Crystal  System  Theory  Remark  Result
H loss from cyclo[C(CHC)CHCHCHCH]* to the surface, giving cyclo[C(CHC)CCHCHCH]* + H*, on Ru(0001)  -  optB88-vdW//rev-vdW-DF2  the same calculation in rev-vdW-DF2 missed its lab check  energy barrier for the surface reaction from the adsorbed initial state 1.31 eV
H–O bond scission of OH* to H* + O* over the Si termination of NiSi2(111)  -  optB88-vdW//rev-vdW-DF2  the same calculation in rev-vdW-DF2 missed its lab check  energy barrier for the surface reaction from the adsorbed initial state 1.50 eV
the reaction SiHOC(CH3)(CHC(CH3)(O))* → SiOC(CH3)(CHC(CH3)(O))* + H* on Ru/Si-terminated CsCl-type RuSi(110)  -  rev-vdW-DF2  this method missed its lab check  energy barrier for the surface reaction from the adsorbed initial state 0.85 eV
the reaction cyclo[CH(O)CH2CH2CHCHCH2CH2CH]* → cyclo[CCH2CH2CH(O)CHCH2CH2CH]* + H* on Rh(211)  -  optB88-vdW//rev-vdW-DF2  the same calculation in rev-vdW-DF2 missed its lab check  energy barrier for the surface reaction from the adsorbed initial state 0.42 eV
reaction SiCl2SiCl3* → SiCl3* + SiCl2* on Si-terminated tetragonal MoSi2(112) precovered with 7.3 N per nm²  1.24 nm² cell  RPBE//rev-vdW-DF2  the surface itself rearranges; the layer has a lower arrangement that the search missed; may include a further rebuilding of the surface; a lower path, on which other bonds change too, may exist  energy barrier for the surface reaction from the adsorbed initial state 1.80 eV
the reaction SiClN(CH3)2* → SiN(CH3)2* + Cl* on Si-terminated TiSi(210) (axes b < c < a)  -  optB88-vdW//rev-vdW-DF2  the same calculation in rev-vdW-DF2 missed its lab check  energy barrier for the surface reaction from the adsorbed initial state 0.08 eV
reaction Mo((CH3)3CN)2(N(CH3)2)2* → Mo((CH3)3CN)(N(CH3)2)2* + (CH3)3CN* on Si-terminated Mo3Si(110)  -  optB88-vdW//rev-vdW-DF2  the same calculation in rev-vdW-DF2 missed its lab check; the barrier may be far too high, as the path may not begin at the reactant's lowest pose  energy barrier for the surface reaction from the adsorbed initial state 1.21 eV; transition-state energy referenced to the vapor-phase reactant -1.97 eV
the reaction SiF2I* → SiF2* + I* on Si-terminated TaSi2(10-12)  -  rev-vdW-DF2  this method missed its lab check  energy barrier for the surface reaction from the adsorbed initial state 0.15 eV
the reaction Ta((CH3)3CN)(N(CH3)2)2(NH3)* → Ta((CH3)3CN)(N(CH3)2)(NH3)* + N(CH3)2* on N-terminated ε-TaN(10-11)  -  RPBE//rev-vdW-DF2  the barrier may be too low, as DFT didn't follow the whole path  energy barrier for the surface reaction from the adsorbed initial state 0.79 eV
surface reaction BHN(CH3)2_ads → BN(CH3)2_ads + H_ads on single-crystal Mo(111)  -  RPBE//rev-vdW-DF2  -  energy barrier for the surface reaction from the adsorbed initial state 0.23 eV
NH2(a) → NH(a) + H(a) on HfN(100)-Hf/N  -  rev-vdW-DF2  this method missed its lab check; the program warned about an electronic state  energy barrier for the surface reaction from the adsorbed initial state 1.87 eV
the reaction Al(N(CH3)2)2F* → Al(N(CH3)2)F* + N(CH3)2* on Al/Rh-terminated RhAl(110)  -  rev-vdW-DF2  this method missed its lab check  energy barrier for the surface reaction from the adsorbed initial state 0.70 eV; transition-state energy referenced to the vapor-phase reactant -2.04 eV